Simulation summary

The boron–lithium complex (BGa–LiGa) in GaN (charge -2, C1 symmetry, local vibrational mode: the 3rd highest of 8 found about its light atoms, in a phonon gap) was studied in r2SCAN meta-GGA (remark: further local modes may be missing), where its angle of the motion from the c axis (for the defect's B) equals 87 degrees.